DFT results

When Cu3GaF8 [#5] is calculated with r²SCAN, the nearest-neighbour bond length d(Ga–F) is 1.85 Å and the nearest-neighbour bond length d(Cu–F) is 1.93 Å.
We ran r2SCAN+rVV10 on C9H10AgClN6O4 [#2] and found that its nearest-neighbour bond length d(C–H) is 1.08 Å, its nearest-neighbour bond length d(C–N) is 1.15 Å, its nearest-neighbour bond length d(O–Cl) is 1.45 Å and its nearest-neighbour bond length d(Ag–N) is 2.18 Å.
When Na2CaS3 [#2] is calculated with r²SCAN, the shortest S–S distance is 2.14 Å, the nearest-neighbour bond length d(Na–S) is 2.73 Å and the nearest-neighbour bond length d(Ca–S) is 2.75 Å.
We ran r2SCAN+rVV10 on Bi3InS6 [#11] and found that its nearest-neighbour bond length d(In–S) is 2.52 Å and its nearest-neighbour bond length d(Bi–S) is 2.59 Å.
When ScMgZn6 [#38] is calculated with r²SCAN, the shortest Zn–Zn distance is 2.59 Å, the nearest-neighbour bond length d(Sc–Zn) is 2.79 Å and the nearest-neighbour bond length d(Mg–Zn) is 2.80 Å.
When Mg3Pd [#185] is calculated with r²SCAN, the nearest-neighbour bond length d(Mg–Pd) is 2.68 Å.
We ran r²SCAN on SrNpZrO6 [#163] and found that its nearest-neighbour bond length d(Np–O) is 2.07 Å, its nearest-neighbour bond length d(Zr–O) is 2.11 Å and its nearest-neighbour bond length d(Sr–O) is 2.56 Å.
We ran r²SCAN on Sc2Nb4In3C3 [C2/c] and found that its nearest-neighbour bond length d(Nb–C) is 2.16 Å, its nearest-neighbour bond length d(Sc–C) is 2.29 Å and its nearest-neighbour bond length d(Sc–In) is 3.06 Å.
We ran r²SCAN on Y2MgRh4Ge3 [#115] and found that its nearest-neighbour bond length d(Rh–Ge) is 2.42 Å, its nearest-neighbour bond length d(Mg–Rh) is 2.56 Å and its nearest-neighbour bond length d(Y–Rh) is 3.12 Å.
We ran r²SCAN on K3GaF6 [#14] and found that its nearest-neighbour bond length d(Ga–F) is 1.90 Å and its nearest-neighbour bond length d(K–F) is 2.54 Å.
When Fe3Rh12Zn [#123] is calculated with r²SCAN, the nearest-neighbour bond length d(Fe–Rh) is 2.64 Å, the shortest Rh–Rh distance is 2.66 Å and the nearest-neighbour bond length d(Rh–Zn) is 2.67 Å.
We ran r2SCAN+rVV10 on Cu2GeTe2Se [Cmc21] and found that its nearest-neighbour bond length d(Cu–Se) is 2.38 Å, its nearest-neighbour bond length d(Ge–Se) is 2.47 Å and its nearest-neighbour bond length d(Cu–Te) is 2.54 Å.